Calculations on substitutional Y in diamond (C) (uncharged, spin magnetic moment 1 μB) with HSE06 (partly with r2SCAN force constants) + T-matrix (remark: not checked against measurements; leaves out scattering by the defect's spin or reorientation; from a small supercell, whose images affect the defect strongly; rough, as an atom is too loosely held to be harmonic) yield a lowest resonance frequency in phonon scattering from the phase shifts, including broad resonances of 1.5 THz.